DFT-r2SCAN gives a RuRh₃(101̄0) slab [P6₃/mmc, no. 194] (film thickness 9.3 Å) (remark: doubtful) a DOS near EF (about ±0.2 eV) of 1.661 states/eV per atom.
MACE-MPA-0+D3(BJ) (machine-learned potential) predicts that a neutral native Cd interstitial in CdHg₂S₂Se [C2, no. 5] (24-atom simulation cell, with respect to the elemental phases) has an E_f of 0.64 eV.
DFT-PBEsol predicts that Pt₂GeSn [Pmmn, no. 59] (remark: without LO-TO splitting) has a highest Γ-point phonon frequency of 221 cm-1.
DFT-r2SCAN predicts that a neutral Ta-on-Ru antisite (next to 4 Nb, 6 Ru and 4 Ta) in Ta2Nb3Ru5 [P2/m] (30-atom cell) has a DOS near EF (about ±0.4 eV) of 0.693 states/eV per atom.
PET-OMAD-S (machine-learned potential) gives a Pd atom occupying an Ag lattice site in SrAgSi [I4̄m2, no. 119] (1-in-10 replacement) an energy of substitution of -0.88 eV.
r²SCAN+rVV10 gives a Sc atom occupying a Ti lattice site (next to 1 Ga, 12 Mn and 3 Ti) in Ti₃Mn₈Ga [P3m1, no. 156] (1-in-9 replacement) a DOS near EF (about ±0.4 eV) of 1.036 states/eV per atom.
DFT-PBEsol gives a Sn atom occupying an As lattice site (next to 3 Hf and 3 Ta) in HfTa₃C₂As₂ [P3m1, no. 156] (1-in-8 replacement) a DOS near EF (about ±0.4 eV) of 0.265 states/eV per atom.
TASK gives an α-Mg₂C₃(100) slab (film thickness 10.5 Å) an E_vac − E_CBM of 2.15 eV.
DFT-r2SCAN predicts that CuAl₂O₄ [I4₁/amd, no. 141] has a DOS near EF (about ±0.4 eV) of 0.386 states/eV per atom, a spin polarization near the Fermi level of -97.53 % and a largest on-site spin moment of 0.673 Bohr magnetons.
HSEsol predicts that a Pd atom occupying a Rh lattice site (8-fold site) in ScRh₄Ga₃ [R3̄m, no. 166] (1-in-16 replacement) has a DOS near EF (about ±0.4 eV) of 0.240 states/eV per atom.
DFT-r2SCAN gives a neutral Y-site vacancy in YZnRhGe₂ [I4̄m2, no. 119] (25-atom simulation cell, with respect to the elemental phases) an E_f of 4.19 eV.
r²SCAN+SOC predicts that a neutral Au-site vacancy in Sr₂AuGe₃ [Fmmm, no. 69] (24-atom simulation cell, with respect to the elemental phases) (remark: doubtful: it includes the strain energy of another functional's geometry) has an E_f of 1.39 eV.
DFT-r2SCAN gives Sc₂Mn₂CSi₂ [I4/mmm, no. 139] a lattice constant a of 3.962 Å, a unit-cell parameter c of 13.72 Å, a mass per unit volume of 4.131 g/cm3, a mean nearest-neighbor separation of 2.259 Å and a shortest interatomic distance of 1.981 Å.
DFT-PBEsol predicts that a SrHfPt(100) slab [P4/nmm, no. 129] (film thickness 9.3 Å) has a specific surface energy of 1.22 J/m2.
DFT-PBEsol predicts that Ir₃WO₈ [Immm, no. 71] has a V/N of 10.8 A^3/atom.
DD-RSH-CAM gives a Sr atom occupying a K lattice site (site 1 of 2) in K₂TlAsCl₆ [R3, no. 146] (1-in-6 replacement) (remark: doubtful: the run may have ended in a false, metastable or unconverged electronic or spin state) a calculated largest spacing between adjacent energy levels near the Fermi level of 2.020 eV and a calculated gap between the highest occupied and lowest unoccupied levels of 0.000 eV.
DFT-HSE06 predicts that Hg substituting for In in InGaP2 [R-3m] (1 in 8) (remark: doubtful: it includes the strain energy of another functional's geometry) has an energy of substitution of 0.97 eV.
PBE0 gives KBiO₂ [C2/c, no. 15] a calculated largest spacing between adjacent energy levels near the Fermi level of 3.432 eV and a calculated gap between the highest occupied and lowest unoccupied levels of 3.432 eV.
revTPSS gives Hf4TaC5 [R-3m] a DOS near EF (about ±0.4 eV) of 0.200 states/eV per atom.
DFT (LDA) gives a Co₂Al₃(101) slab [I4/mmm, no. 139] (film thickness 8.6 Å) (remark: doubtful: it includes the strain energy of another functional's geometry) a specific surface energy of 2.73 J/m2.
MACE-MPA-0 (machine-learned potential) gives FeRh₂Ge [I4/mmm, no. 139] a C44 of 85.81 GPa, a polycrystalline Poisson's ratio ν (Hill average) of 0.348, a vL (polycrystal) of 5.442 km s⁻¹, a polycrystalline transverse sound velocity of 2.629 km s⁻¹ and a θD^el of 366.9 K.
DFT-HSE06 predicts that Mo2RhNi [Pmmm] has a calculated band gap of 0.00 eV.
r²SCAN+SOC gives a MgZn₄S₄Se(100) slab [Imm2, no. 44] (film thickness 3.9 Å) (remark: doubtful: it includes the strain energy of another functional's geometry) a specific surface energy of 0.43 J/m2.
DFT-r2SCAN gives the (110) surface of Ti4Fe5Al [P4/mmm] (6.2 Å film) (remark: doubtful) a DOS near EF (about ±0.2 eV) of 0.798 states/eV per atom, a spin polarization near the Fermi level of -35.45 % and a largest on-site spin moment of 2.412 Bohr magnetons.
DFT-PBEsol gives a neutral P-site vacancy (site 1 of 6) in GaAlBP₃ [P3m1, no. 156] (calculated in a cell of 48 atoms) (remark: doubtful) a net spin magnetisation per cell of 0.500 Bohr magnetons and a largest on-site spin moment of 0.150 Bohr magnetons.
MACE-MPA-0 (machine-learned potential) predicts that Ga2SiGeO6 [P31m] has a V/N of 12.5 A^3/atom.
DFT-PBEsol gives Ti₂Pt [I4/mmm, no. 139] a C13 of 137.1 GPa, a C33 of 235.7 GPa, a C44 of 104.1 GPa, a polycrystalline Poisson's ratio ν (Hill average) of 0.305, a vL (polycrystal) of 5.215 km s⁻¹ and a polycrystalline transverse sound velocity of 2.762 km s⁻¹.
MACE-MPA-0 (machine-learned potential) gives a neutral O-site vacancy (4-fold site) in Ba₂YZrO₆ [C2/m, no. 12] (30-atom simulation cell, with respect to the elemental phases) an E_f of -0.51 eV.
rSCAN gives Zn5CdS2SeTe3 [Cm] (remark: doubtful: it includes the strain energy of another functional's geometry) a formation energy per atom of -0.70 eV/atom.
PBEsol+D3 predicts that a neutral B vacancy (3-fold site) in K3B6O10Cl [R3m] (60-atom cell) has a net spin magnetisation per cell of 1 Bohr magnetons and a largest on-site spin moment of 0.724 Bohr magnetons.
DFT-HSE06 gives a CaHfIr(100) slab [P4/nmm, no. 129] (film thickness 4.5 Å) (remark: doubtful) a DOS near EF (about ±0.2 eV) of 0.636 states/eV per atom.
DFT-PBEsol gives a neutral Cr-on-Mo antisite defect in Hf₂Mo₃Cr [R3̄m, no. 166] (calculated in a cell of 24 atoms) a DOS near EF (about ±0.4 eV) of 0.660 states/eV per atom.